At the r2SCAN level, MgHfPdIn (F4̄3m) shows an average volume per atom of 19 Å³/atom.